First-principles data

We ran optB88-vdW on In4AsPSb2 in I-4 and found that its computed VBM–CBM gap is 0.00 eV. We ran r2SCAN on ScNiAl in P-62m and found that its phonon-induced electrical resistivity parallel to the basal plane at 300 K is 50.94 μΩ cm, its phonon-limited resistivity along the c axis at 300 K is 22.61 μΩ cm, its dimensionless electron–phonon coupling λel-ph is 0.603 and its mean free path of electrons at 300 K is 3.347 nm. We ran Stillinger-Weber (force field) on ordered ZnS0.625Te0.375 in #156 and found that its shear modulus (VRH average) is 34.97 GPa, its Hill-averaged Young's modulus is 94.43 GPa, its elastic modulus C11 is 189.1 GPa, its elastic modulus C12 is 97.70 GPa, its elastic modulus C13 is 71.13 GPa and its elastic modulus C33 is 122.4 GPa. We ran vdW-DF-C09 on W2Se3Te in Imm2 (remark: doubtful) and found that its reciprocal of the direction-averaged inverse hole effective mass is 0.928 m0. When CuScO2 in #33 (fixed CuGaO2 cell) is calculated with PBEsol, the lowest Γ-point phonon frequency excluding acoustic modes (imaginary reported as negative) is 47.53 cm⁻¹. When La2CuSiAl6 in #99 is calculated with r2SCAN, the computed VBM–CBM gap is 0.00 eV. When InB4P3As2 in R3m (at 6 GPa) is calculated with HSE06, the cell volume per atom is 14.0 Å^3/atom. When ordered Ga0.4Al0.6N in #160 is calculated with SG4, the cell volume per atom is 10.8 Å^3/atom.